DFT results

compound  system  method  remark  result
freestanding (011)-oriented HfO2 thin film 4 cation layers thick, cut from the ferroelectric orthorhombic Pca2_1 phase  polar axis c, 1×2 cell, with 1 × (O²⁻ added on the positive face and O²⁻ taken off on the negative face) per 74 Å² cell, faces named by its polarization as cut  r²SCAN+rVV10  not checked against measurements; the film left that phase as it relaxed, and what it became depends on the search  expansion (+) or contraction (−) of the 1–2 cation layer spacing relative to bulk (numbering starts at the face the polarization points toward) -43.0 %; expansion (+) or contraction (−) of the 2–3 cation layer spacing relative to bulk (numbering starts at the face the polarization points toward) 39.1 %; expansion (+) or contraction (−) of the 3–4 cation layer spacing relative to bulk (numbering starts at the face the polarization points toward) -25.5 %
freestanding (011)-oriented Hf0.5Zr0.5O2 thin film 8 cation layers thick, cut from the ferroelectric orthorhombic Pca2_1 phase  polar axis c, Hf and Zr in alternate planes, at +3% biaxial strain, with 1 × (OH⁻ added on the positive face and H⁺ added on the negative face) per 40 Å² cell  r²SCAN+rVV10  not checked against measurements  expansion (+) or contraction (−) of the 1–2 cation layer spacing relative to bulk (numbering starts at the face the polarization points toward) -23.8 %; expansion (+) or contraction (−) of the 2–3 cation layer spacing relative to bulk (numbering starts at the face the polarization points toward) 11.6 %; expansion (+) or contraction (−) of the 3–4 cation layer spacing relative to bulk (numbering starts at the face the polarization points toward) -4.2 %; expansion (+) or contraction (−) of the 4–5 cation layer spacing relative to bulk (numbering starts at the face the polarization points toward) 4.1 %; expansion (+) or contraction (−) of the 5–6 cation layer spacing relative to bulk (numbering starts at the face the polarization points toward) -4.3 %; expansion (+) or contraction (−) of the 6–7 cation layer spacing relative to bulk (numbering starts at the face the polarization points toward) 6.9 %
substrate-free ZrO2 film 6 cation layers thick, cut parallel to the (100) plane of the monoclinic P21/c crystal  with 1 × (O added as a peroxide) on each face per 28 Å² cell  r²SCAN+rVV10  not checked against measurements  Δd_1,2/d_bulk (cation layers counted from the surface, average of both surfaces) -1.4 %; Δd_2,3/d_bulk (cation layers counted from the surface, average of both surfaces) 0.3 %; Δd_3,4/d_bulk (cation layers counted from the surface, average of both surfaces) -0.1 %